B2GP-PLYP-D3(BJ)//ωB97X-D3(BJ) predicts that the gas-phase dissociative ionization e⁻ + InMe3(NH3) → InMe3⁺ + NH3 + 2 e⁻ (remark: not checked against measurements) has a 0 K thermochemical limit for the reaction of 8.58 eV.

CCSD(T)//ωB97X-D3(BJ) gives the gas-phase dissociative ionization e⁻ + GaMeBr2 → GaMeBr⁺ + Br + 2 e⁻ (remark: not checked against measurements) a 0 K thermochemical limit for the reaction of 10.67 eV.

PBE0-D3(BJ)//ωB97X-D3(BJ) gives the gas-phase dissociative ionization e⁻ + W(NO) → W⁺ + NO + 2 e⁻ (remark: not checked against measurements; a ground state's spin is unsure) a 0 K thermochemical limit for the reaction of 10.89 eV.

B2GP-PLYP-D3(BJ)//ωB97X-D3(BJ) predicts that the gas-phase ion-pair formation e⁻ + GaMeCl → GaCl⁻ + CH3⁺ + e⁻ (remark: not checked against measurements) has a 0 K thermochemical limit for the reaction of 10.43 eV.

ωB97M-V//ωB97X-D3(BJ) predicts that the gas-phase dissociative ionization e⁻ + In(MeCp)Me2 → InMe2⁺ + MeCp + 2 e⁻ (remark: not checked against measurements) has a 0 K thermochemical limit for the reaction of 8.32 eV.

B2GP-PLYP-D3(BJ)//ωB97X-D3(BJ) gives the gas-phase ion-pair formation e⁻ + AlMe(OSiMe3) → Al(OSiMe3)⁺ + CH3⁻ + e⁻ (remark: not checked against measurements) a 0 K thermochemical limit for the reaction of 9.84 eV.

r2SCAN-D4//ωB97X-D3(BJ) predicts that H⁻ production by DEA to gas-phase NiHCl with NiCl as the neutral fragment (remark: not checked against measurements) has a 0 K thermochemical limit for the reaction of 2.03 eV.

r2SCAN-D4//ωB97X-D3(BJ) predicts that the Ta⁺ + F + 2e⁻ channel of gas-phase TaF electron ionization (remark: not checked against measurements; an atom's spin-orbit lowering may be too small) has a 0 K thermochemical limit for the reaction of 13.27 eV.

PBE0-D3(BJ)//ωB97X-D3(BJ) gives the gas-phase ion-pair formation e⁻ + PMe2(SMe) → PMe2⁺ + SMe⁻ + e⁻ (remark: not checked against measurements) a 0 K thermochemical limit for the reaction of 9.08 eV.

CCSD(T)//ωB97X-D3(BJ) gives the gas-phase dissociative ionization e⁻ + PhEt → C8H9 (SMILES C[CH]c1ccccc1) + H⁺ + 2 e⁻ (parent molecule: ethylbenzene) a 0 K thermochemical limit for the reaction of 17.34 eV.

B2GP-PLYP-D3(BJ)//ωB97X-D3(BJ) gives the gas-phase dissociative electron attachment e⁻ + Co(CO)(NO)(PF3) → Co(CO)(NO) + PF3⁻ (remark: not checked against measurements) a 0 K thermochemical limit for the reaction of 1.67 eV.

ωB97M-V//ωB97X-D3(BJ) gives the gas-phase dissociative ionization e⁻ + Al(NEtMe)3 → Al(NEtMe)2 + NEtMe⁺ (rearranged) + 2 e⁻ (remark: not checked against measurements) a 0 K thermochemical limit for the reaction of 9.23 eV.

PBE0-D3(BJ)//ωB97X-D3(BJ) predicts that F-atom loss on electron ionization of gaseous TaH2F2 (products: TaH2F⁺ + F + 2 e⁻) (remark: not checked against measurements) has a 0 K thermochemical limit for the reaction of 14.45 eV.

CCSD(T)//ωB97X-D3(BJ) predicts that ion-pair production in the gas phase (e + ScCl2(NCO) → ScCl(NCO)⁺ + Cl⁻ + e) (remark: not checked against measurements) has a 0 K thermochemical limit for the reaction of 8.68 eV.

CCSD(T)//ωB97X-D3(BJ) gives the gas-phase dissociative ionization e⁻ + RhF2(OH) → RhF2⁺ + OH + 2 e⁻ (remark: not checked against measurements) a 0 K thermochemical limit for the reaction of 12.87 eV.

PBE0-D3(BJ)//ωB97X-D3(BJ) predicts that the gas-phase dissociative electron attachment e⁻ + HfCp(OMe)2 → Hf(OMe)2 + Cp⁻ (remark: not checked against measurements) has a 0 K thermochemical limit for the reaction of 2.52 eV.

ωB97M-V//ωB97X-D3(BJ) gives the gas-phase dissociative ionization e⁻ + Si(NMe2)3(OEt) → Si(NMe2)3⁺ + OEt + 2 e⁻ (remark: not checked against measurements; a structure keeps a stray imaginary mode) a 0 K thermochemical limit for the reaction of 10.00 eV.

B2GP-PLYP-D3(BJ)//ωB97X-D3(BJ) predicts that the gas-phase dissociative electron attachment e⁻ + CrH2 → CrH + H⁻ (remark: not checked against measurements) has a 0 K thermochemical limit for the reaction of 1.43 eV.

PBE0-D3(BJ)//ωB97X-D3(BJ) predicts that the gas-phase dissociative ionization e⁻ + PH(OMe) → P(OMe)⁺ + H + 2 e⁻ (remark: not checked against measurements) has a 0 K thermochemical limit for the reaction of 11.07 eV.

B2GP-PLYP-D3(BJ)//ωB97X-D3(BJ) gives the gas-phase dissociative ionization e⁻ + Si(OMe)2(OtBu) → Si(OMe)(OtBu)⁺ + OCH3 + 2 e⁻ (remark: not checked against measurements) a 0 K thermochemical limit for the reaction of 10.97 eV.

r2SCAN-D4//ωB97X-D3(BJ) predicts that the gas-phase dissociative electron attachment e⁻ + SnCpCl3 → SnCpCl2⁻ (rearranged) + Cl (remark: not checked against measurements) has a 0 K thermochemical limit for the reaction of -0.11 eV.

r2SCAN-D4//ωB97X-D3(BJ) gives the gas-phase dissociative electron attachment e⁻ + BCl2(NEtMe) → BCl2 + NEtMe⁻ (remark: not checked against measurements) a 0 K thermochemical limit for the reaction of 4.42 eV.

r2SCAN-D4//ωB97X-D3(BJ) predicts that the gas-phase ion-pair formation e⁻ + TaCl5(NHMe2) → TaCl5⁻ + HNMe2⁺ + e⁻ (remark: not checked against measurements) has a 0 K thermochemical limit for the reaction of 6.86 eV.

CCSD(T)//ωB97X-D3(BJ) gives the gas-phase ion-pair formation e⁻ + InMeF → InMe⁺ + F⁻ + e⁻ (remark: not checked against measurements) a 0 K thermochemical limit for the reaction of 7.69 eV.